With HSE, we obtain for a silicon-for-aluminum substitution (Si(Al)) (next to 6 Al, 2 Cu and 6 Ni) in orthorhombic CoNi3Cu2Al6 (Amm2) (1/12 substitution) an electronic DOS in a window of about ±0.4 eV centered on the Fermi energy of 0.242 states/eV per atom.
With HLE17, we obtain for Sc4AuSe3 (P2/c) an electronic DOS in a window of about ±0.4 eV centered on the Fermi energy of 0.695 states/eV per atom.
Calculations on a neutral molybdenum self-interstitial (Mo(i)) in orthorhombic WMo2VSe8 (Pmm2) (24-site supercell) with LDA (remark: doubtful: the cells may differ in a second way, such as a distortion that only some of them made, so their differences needn't come from the stated change) yield an electronic DOS in a window of about ±0.4 eV centered on the Fermi energy of 0.263 states/eV per atom.
With r²SCAN+SOC, we obtain for tetragonal CaY3Ag4 (P4/mmm) an electronic DOS in a window of about ±0.4 eV centered on the Fermi energy of 0.676 states/eV per atom.